Calculated properties

| Compound | Space group | Functional | Remark | Magnetic moment per atom [μB/atom] |
|---|---|---|---|---|
| Rh3Si7 | Im-3m, No. 229 | DFT-r2SCAN | - | 0.00 |
| Ba8CrRh7F40 | P-1 | HSEsol | the magnetic order is undecided | 0.05 |
| Ta2AlC MAX phase | P63/mmc | DFT-PBEsol | - | 0.00 |
| Rb2GeS3 | C2/m, No. 12 | DFT-r2SCAN | - | 0.00 |
| ordered Cd0.5Zn0.5Te | P-4m2, No. 115 | DFT-r2SCAN | - | 0.00 |
| Ag2OsSc8 | C2/m, No. 12 | DFT-r2SCAN | - | 0.00 |
| Zn16Ga8AsO16N7 | Pm | B3LYP | - | 0.00 |
| Ir2Pr2Li | Immm, No. 71 | DFT-PBEsol | 4f moments left out | 0.00 |
| Pd2NbTe3 | P21/m, No. 11 | optB86b-vdW | - | 0.00 |
| MgSb2O6 | P-31m, No. 162 | DFT-HSE06 | - | 0.00 |
| La2CaGeO6 | R-3, No. 148 | DFT-HSE06 | - | 0.00 |
| PdSc4Te | P21/m, No. 11 | DFT-r2SCAN | - | 0.00 |
| VTi5C5 | C2/m, No. 12 | DFT-r2SCAN | - | 0.00 |
| Ba16Hf3Ti12SnO48 | I4mm | DFT-HSE06 | - | 0.00 |
| BaTiO3 | Amm2 | DFT-HSE06 | - | 0.00 |
| PtK2Te2 | Immm, No. 71 | r2SCAN+rVV10 | - | 0.00 |
| InRhDy | P-62m, No. 189 | r2SCAN+rVV10 | 4f moments left out | 0.00 |
| BaSrNb2O6 | Fm-3m | DFT-r2SCAN | - | 0.00 |
| Nb3TiS6 | P6322, No. 182 | DFT-r2SCAN | the magnetic order is undecided | 0.10 |
| Zr4C3 | C2/m, No. 12 | DFT-PBEsol | - | 0.00 |
| TiGe | P213, No. 198 | DFT-r2SCAN | - | 0.00 |
| Ti2HfN3 | Immm, No. 71 | DFT-r2SCAN | - | 0.00 |
| La4Cu3Si | Pm | DFT-r2SCAN | - | 0.00 |
| Al15C8BiS8 | C2, No. 5 | r2SCANh | - | 0.00 |